| Crystal | Symmetry | Case | Functional | Remark | Result |
|---|---|---|---|---|---|
| H interstitial in an amorphous In-W mixed oxide (In:W = 5:1 by moles of metal) | - | EF at CBM, ½H2 as reference state, 165-atom structure no. 1 | DD-PBE0 | a learned potential made the glass; not checked against measurements | min. E_f over sites (charge state +1) -0.65 eV; lowest formation energy over sites at charge -1, considering only hydride configurations at -1 0.03 eV |
| low-cristobalite SiO2(101) carrying 4.9 single (Q³) SiOH groups per 100 Å² | - | reaction Ga-O-H* + Zr(NMe2)4 → Ga-O-Zr(NMe2)3* + HNMe2 (next cycle's ligand exchange; following O-H* + GaMe3 → O-GaMe2* + CH4 and then O-GaMe2* + H2O → O-GaMe(OH)* + CH4 and then O-GaMe(OH)* + H2O → O-Ga(OH)2* + CH4; the grafted Ga is bonded to one O and one OH of the surface), 1.63 nm² surface cell | r2SCAN+rVV10 | this method missed its lab check on barriers; a lower path may exist; other bonds change too; the starting surface has a lower form | activation energy from the adsorbed state 0.64 eV; saddle-point energy relative to the reactant asymptote -1.81 eV; reverse activation barrier Ea,r with respect to the adsorbed products 1.36 eV; overall barrier for reaction and desorption, taken as the largest uphill energy difference from any earlier to any later state 1.81 eV |
| amorphous indium-zinc oxide (1:5 In:Zn) | - | O atom (of a hydroxyl; neighbours Zn at 1.99 Å (which has 4 O), Zn at 2.15 Å (4 O), Zn at 2.18 Å (5 O); H at 0.997 Å; 1.0 Å from the defect) at interstitial H (charge +1; as a hydroxyl; nearest metals Zn at 2.2 Å, Zn at 2.4 Å, Zn at 2.6 Å, Zn at 2.7 Å and In at 2.8 Å), 1 eV line broadening, absolute energy scale set by the measured peak of ZnO | LAK with a full core hole on r2SCAN geometries | such values missed their lab check; a learned potential made the glass | leading-edge position of the O K-edge XAS at σ_abs = 0.25 Mb 533.66 eV; intensity-weighted mean energy of the O K-edge absorption (528–548 eV) 539.29 eV; O K-edge XAS peak position (1st of 2 peaks) 537.0 eV; O K-edge absorption peak energy (2nd of 2 peaks) 539.6 eV |
| Ru substituting for Sc at the coincidence interface of Al3Sc(111) with Ru(0001) | - | areal solute density 1/0.87 nm⁻², commensurate 3:13 surface cells, θ = 16.1°, ε(Ru) = 2.7%, 2.7% | r2SCAN | not checked against measurements; an idealized interface, with no sites tried inside the Ru; the conductor would break within itself first | free surface segregation energy, substitutional bulk Al3Sc reference, solute at the Ru fracture surface, negative for binding 2.25 eV |
| HfO2 | #29 | C-for-O substitution neighboring a Ti-for-Hf substitution, charge -1, spin 1/2, on the O site with 3 Hf at a mean 2.10 Å, about C1 symmetry, nucleus: O with 2 Hf at 2.02 to 2.12 Å and 1 Ti at 2.10 Å, 2.66 Å from the atom with the most spin | DD-PBE0 on HSE06 geometries | this charge is never the stable one; the electron may be partly the host's own | ¹⁷O isotropic hyperfine coupling constant -9.86 MHz; ¹⁷O anisotropic HFCC A_aniso (A∥ = A_iso + 2A_aniso) -6.07 MHz; ¹⁷O nuclear quadrupole coupling e²Qq/h 1.87 MHz; net spin within the atom's Voronoi cell 0.037 electrons |
| gaseous MoCl3(NCMe)⁻ | - | triplet, rearranged, anion of: (acetonitrile)trichloromolybdenum | PBE0-D3(BJ)//ωB97X-D3(BJ) | - | electronic energy of the S = 2 state relative to the S = 1 state 0.31 eV |
| zinc-blende SiGe | F-43m | Mn on Si's site, an ordered alloy, charge 0, spin 3/2, about C3v symmetry, nucleus: Ge with 3 Si at 2.37 to 2.40 Å and 1 Mn at 2.51 Å, 2.51 Å from the atom with the most spin, mean of 3 alike | DD-PBE0 on HSE06 geometries | may be spin-contaminated; sensitive to the k-mesh | net spin within the atom's Voronoi cell -0.142 electrons |
| polar Pca2₁ phase of HfO2 with 6.25 cat.% Y and compensating vacancies on 1.56% of O sites | - | -1% biaxial strain relative to the polar phase's (001) plane, lowest-energy orientation for this phase, one Hf30Y2O63 SQS cell | r2SCAN+rVV10 | not checked against measurements | relative energy (polar Pca2_1 film = 0) 0.0 meV per formula unit |
| AlAs | #216 | (111)[11-2] shear at a constant hydrostatic pressure of 8 GPa, other stress components relaxed, stress and strain relative to the hydrostatic state | r2SCAN | - | normal strain εn across the shear plane at γ = 42% -2.9 % |
| one Ba interstitial in porous carbon-doped oxide (SiCOH) with a methyl-to-Si ratio of 2/3 | - | q = +2, average of the lowest-energy sites of the cells | r2SCAN | this method missed its lab check; the glass is a bond-switching model | dNN of Ba 2.74 Å |
| GaAs | - | Os-for-Ga substitution, charge 0, spin 1/2, about C3v symmetry, nucleus: Ga with 4 As at 2.45 Å, 7.96 Å from the atom with the most spin, mean of 3 alike | PBEsol on HSE06 geometries | sensitive to the k-mesh | net spin within the atom's Voronoi cell 0.007 electrons |
| adsorbed CHCHCCHCH on Al-terminated NiAl(100) | - | - | RPBE//rev-vdW-DF2 | the same calculation in rev-vdW-DF2 missed its lab check | reaction energy of formation from gaseous CH4 and gaseous H2 5.15 eV |
| pristine W(110) | - | C atom (bonded to H and 2 C, and to W of the surface; C-C 1.44 to 1.47 Å, C-surface W 2.19 Å; one of 2 alike) of intact adsorbed benzaldehyde, θ = 0.88 nm⁻² | PBEsol ΔSCF on r2SCAN+rVV10 geometries | not checked against measurements | core-level C 1s binding-energy shift (relative to C bonded to H and 2 C in gaseous benzaldehyde, C-C 1.39 Å, after adding the adsorbate-free surface's work function) -1.88 eV |
| homogeneous gas reaction Pt(CH3)2(CO)2 + CH3 → Pt(CH2)(CH3)(CO)2 + CH4 (abstraction route) | - | - | PBE0-D3(BJ)//ωB97X-D3(BJ) | the same calculation in ωB97M-V missed its lab check on activation energies | enthalpic barrier at 298 K from infinitely separated reactants along the doublet reaction path 29.8 kJ/mol |
| Pca2_1 Hf0.5Zr0.5O2(111) ferroelectric capacitor with Ir(111) electrodes under short-circuit boundary conditions | - | 6 cation planes thick, ordered alloy, fcc Ir strained to fit the film, abrupt single-domain model, polarization counted from cubic fluorite, with 1/2 O removed for each outermost cation at its top interface, polarized toward the top interface, planes counted from the interface that the polarization points away from | r2SCAN+rVV10 | not checked against measurements | average atoms-in-molecules (AIM) charge per cation in cation layer 1 2.60 e; average atoms-in-molecules (AIM) charge per cation in cation layer 2 2.67 e; average atoms-in-molecules (AIM) charge per cation in cation layer 3 2.67 e; average atoms-in-molecules (AIM) charge per cation in cation layer 4 2.67 e; average atoms-in-molecules (AIM) charge per cation in cation layer 5 2.67 e; average atoms-in-molecules (AIM) charge per cation in cation layer 6 2.39 e |
| reaction Ni(Me-amd)2(g) + 4 AlH3(N(CH3)3)(g) → NiAl3(s) + AlH2(Me-amd)(g) + CH3NC(CH3)NCH2(g) + 4 N(CH3)3(g) + 11/2 H2(g) | - | Me-amd: N,N'-dimethylacetamidinate | ωB97M(2) with measured sublimation enthalpies and rev-vdW-DF2's formation energy of the solid | the same calculation in ωB97M-V missed its lab check | ΔrH(298 K) -0.73 eV |